free-standing HfO2 slab (parent phase: monoclinic P21/c, orientation: (001), cation layers: 6), (2×1) slab cell, clean, 1 La-for-Hf and 1 F-for-O substitutions per 53 Å² surface unit cell, dopants in the surface cation plane by PBEsol on r2SCAN+rVV10 geometries (remark: the same calculation in r2SCAN+rVV10 missed its lab check) -> ΔE_seg referenced to the film's central layers (negative if exothermic) -2.904 eV per La
substrate-free ZrO2 film with a thickness of 6 cation layers, cut parallel to the (001) plane of the polar Pca21 crystal, c-polar, 1×2 cell, 2 OH⁻ on the +P face and 2 H⁺ on the −P face, 1 La-for-Zr and 1 F-for-O per 53 Å² cell, dopants in the surface cation layer at the +P end by r2SCAN+rVV10 (remark: this method missed its lab check; includes a rearrangement of a face with the dopants in the middle) -> ΔE_seg referenced to the film's central layers (negative if exothermic) -1.292 eV per La